Simulation summary

Task: estimate the r²SCAN ΔSCF result for an In atom (neighbours O at 2.08, 2.15, 2.17, 2.22, 2.31 and 2.32 Å; nearest metal Zn at 3.23 Å; 2.85 Å from the defect) at interstitial H (charge +1; as a hydroxyl; nearest metals Zn at 2.6 Å, In at 2.7 Å, In at 2.8 Å, Ga at 3.2 Å and Ga at 3.2 Å) in amorphous InGaZnO4 with a low mass density of 5.53 g cm⁻³ (remark: not checked against measurements; a learned potential made the glass; includes a lasting rearrangement of the glass; without the cell's charged background, about 0.2 eV higher per unit of positive charge).
Answer: In 3d core-level binding energy shift relative to the In average in the defect-free film 0.05 eV

Task: estimate the r²SCAN ΔSCF result for an In atom (with a share of the trapped electrons; neighbours O at 2.20, 2.21, 2.23 and 2.23 Å; nearest metal In at 2.99 Å; 1.8 Å from the defect) at an O vacancy (charge 0; the missing O was bonded to 4 In; nearest metals In at 1.8 Å, In at 2.2 Å, In at 2.3 Å, In at 2.5 Å and In at 3.7 Å) in a-InGaZnO (In:Ga:Zn = 5:1:3) (remark: not checked against measurements; a learned potential made the glass).
Answer: In 3d core-level binding energy shift relative to the In average in the defect-free film -0.49 eV

Q: What does LAK ΔSCF on r²SCAN geometries give for an In atom (neighbours O at 2.02, 2.14, 2.19, 2.26 and 2.29 Å; H at 1.94 Å; nearest metal In at 3.07 Å; 1.94 Å from the defect) at an O vacancy holding two H (charge +2; as one H on metal and a hydroxyl; the missing O was bonded to 3 In and 1 Zn; nearest metals In at 2.0 Å, Zn at 2.1 Å, In at 2.3 Å, In at 2.7 Å and Ga at 3.1 Å) in a-InGaZnO (In:Ga:Zn = 4:2:3) (remark: not checked against measurements; a learned potential made the glass; without the cell's charged background, about 0.2 eV higher per unit of positive charge)?
A: The In 3d core-level binding energy shift relative to the In average in the defect-free film is -0.16 eV.

Q: What does HSE06 ΔSCF on r²SCAN geometries give for an In atom (neighbours O at 2.04, 2.09, 2.31 and 2.37 Å; H at 1.70 Å; nearest metal Zn at 3.14 Å; 1.7 Å from the defect) at an O vacancy holding one H (charge -1; as H on metal; the missing O was bonded to 4 In; nearest metals In at 1.9 Å, In at 2.1 Å, In at 2.3 Å, In at 2.6 Å and Zn at 3.1 Å) in amorphous In-Zn-O with In:Zn = 1:1 (remark: not checked against measurements; a learned potential made the glass; it may ionize in a larger cell; metals trap two of the electrons, and in HSE06 such forms are almost never as stable as charge +1; without the cell's charged background, about 0.2 eV higher per unit of positive charge)?
A: The In 3d core-level binding energy shift relative to the In average in the defect-free film is -0.35 eV.

Task: estimate the LAK ΔSCF on r²SCAN geometries result for an In atom (with a share of the trapped electrons; neighbours O at 2.13, 2.16 and 2.19 Å; nearest metal In at 3.18 Å; 2.95 Å from the defect) at interstitial H (charge -1; as a hydroxyl; nearest metals In at 2.9 Å, In at 2.9 Å, In at 2.9 Å, In at 3.0 Å and In at 3.0 Å) in amorphous-phase In2O3 (remark: not checked against measurements; a learned potential made the glass; it may ionize in a larger cell; metals trap two of the electrons, and in HSE06 such forms are almost never as stable as charge +1; includes a lasting rearrangement of the glass; without the cell's charged background, about 0.2 eV higher per unit of positive charge).
Answer: In 3d core-level binding energy shift relative to the In average in the defect-free film -0.60 eV

Q: What does LAK ΔSCF on r²SCAN geometries give for an In atom (neighbours O at 2.13, 2.17, 2.18, 2.19, 2.25 and 2.26 Å; nearest metal In at 2.99 Å; 2.72 Å from the defect) at interstitial H (charge +1; as a hydroxyl; nearest metals Zn at 2.5 Å, Zn at 2.6 Å, In at 2.7 Å, In at 2.8 Å and Ga at 2.9 Å) in amorphous In-Ga-Zn oxide (In:Ga:Zn = 1:1:2) (remark: not checked against measurements; a learned potential made the glass; includes a lasting rearrangement of the glass; without the cell's charged background, about 0.2 eV higher per unit of positive charge)?
A: The In 3d core-level binding energy shift relative to the In average in the defect-free film is 0.19 eV.

Task: estimate the r²SCAN ΔSCF on HSE06 geometries result for an In atom (bonded to 5 O at 1.98 to 2.24 Å; 0.2 Å into the amorphous SiO2 from the interface) in a stack of a-SiO2-coated a-InGaZnO4 (remark: atoms' shifts narrowly missed their lab check; one small model of the interface; includes this model's interface dipole).
Answer: ΔBE(In 3d) vs. the amorphous InGaZnO4 interior mean 0.31 eV

Q: What does HSE06 ΔSCF on r²SCAN geometries give for an In atom (with a share of the trapped electrons; neighbours O at 2.13, 2.15, 2.16 and 2.44 Å; nearest metal Ga at 2.69 Å; 3.5 Å from the defect) at interstitial H (charge -1; as a hydroxyl; nearest metals Zn at 2.5 Å, In at 2.6 Å, In at 2.6 Å, Zn at 2.9 Å and Ga at 3.0 Å) in amorphous In-Ga-Zn oxide (In:Ga:Zn = 2:2:1) (remark: not checked against measurements; a learned potential made the glass; metals trap two of the electrons, and in HSE06 such forms are almost never as stable as charge +1; includes a lasting rearrangement of the glass; without the cell's charged background, about 0.2 eV higher per unit of positive charge)?
A: The In 3d core-level binding energy shift relative to the In average in the defect-free film is -0.45 eV.

Q: What does LAK ΔSCF on r²SCAN geometries give for an In atom (neighbours O at 2.13, 2.14, 2.18, 2.21, 2.21 and 2.46 Å; nearest metal Zn at 3.22 Å; 2.63 Å from the defect) at interstitial H (charge +1; as a hydroxyl; nearest metals Zn at 2.4 Å, In at 2.6 Å, In at 2.6 Å, Ga at 2.9 Å and Ga at 3.0 Å) in a-InGaZnO (In:Ga:Zn = 1:2:1) (remark: not checked against measurements; a learned potential made the glass; without the cell's charged background, about 0.2 eV higher per unit of positive charge)?
A: The In 3d core-level binding energy shift relative to the In average in the defect-free film is 0.36 eV.

Task: estimate the HSE06 ΔSCF on r²SCAN geometries result for an In atom (neighbours O at 2.11, 2.19, 2.22, 2.26, 2.28 and 2.44 Å; nearest metal Ga at 3.13 Å) in amorphous In-Ga-O with In:Ga = 1:1 (pristine, quenched model 4) (remark: not checked against measurements; a learned potential made the glass).
Answer: In 3d core-level binding energy shift relative to the In average in the defect-free film 0.51 eV

Task: estimate the HSE06 ΔSCF on r²SCAN geometries result for an In atom (with a share of the trapped electrons; neighbours O at 2.16, 2.19, 2.22, 2.25 and 2.43 Å; nearest metal In at 3.01 Å; 2.09 Å from the defect) at an O vacancy (charge 0; the missing O was bonded to 3 In; nearest metals In at 1.4 Å, In at 2.1 Å, In at 2.2 Å, In at 3.2 Å and In at 3.6 Å) in a-InGaZnO (In:Ga:Zn = 10:1:1) (remark: not checked against measurements; a learned potential made the glass).
Answer: In 3d core-level binding energy shift relative to the In average in the defect-free film -0.10 eV

Task: estimate the HSE06 ΔSCF result for an In atom (bonded to 5 O at 2.05 to 2.40 Å; 3.2 Å from the defect's centre; 5.5 Å into the amorphous In3GaZn2O8 from the interface) at an O vacancy (charge +2; 2.8 Å into the amorphous In3GaZn2O8 from the interface) in a stack of amorphous Al2O3 on amorphous In3GaZn2O8 (remark: atoms' shifts narrowly missed their lab check; one small model of the interface; includes a wider rearrangement of the stack; atoms move off their sites).
Answer: ΔBE (In 3d, same atom, with defect minus without) 0.38 eV

Task: estimate the LAK ΔSCF on r²SCAN geometries result for an In atom (with a share of the trapped electrons; neighbours O at 2.11, 2.13 and 2.17 Å; nearest metal In at 2.80 Å; 3.19 Å from the defect) at an O vacancy holding one H (charge -1; as H on metal; the missing O was bonded to 1 In, 1 Ga and 2 Zn; nearest metals Zn at 1.9 Å, Ga at 1.9 Å, Zn at 2.4 Å, In at 3.2 Å and Ga at 3.4 Å) in a-InGaZnO (In:Ga:Zn = 3:1:2) (remark: not checked against measurements; a learned potential made the glass; it may ionize in a larger cell; metals trap two of the electrons, and in HSE06 such forms are almost never as stable as charge +1; without the cell's charged background, about 0.2 eV higher per unit of positive charge).
Answer: In 3d core-level binding energy shift relative to the In average in the defect-free film -0.21 eV

Task: estimate the HSE06 ΔSCF on r²SCAN geometries result for an In atom (with a share of the trapped electrons; neighbours O at 2.12, 2.16, 2.18 and 2.57 Å; nearest metal Zn at 2.93 Å; 1.77 Å from the defect) at an O vacancy (charge 0; the missing O was bonded to 2 In and 2 Zn; nearest metals In at 1.8 Å, Zn at 2.0 Å, Zn at 2.1 Å, In at 2.4 Å and Zn at 3.2 Å) in a-InGaZnO (In:Ga:Zn = 3:1:1) (remark: not checked against measurements; a learned potential made the glass).
Answer: In 3d core-level binding energy shift relative to the In average in the defect-free film -0.62 eV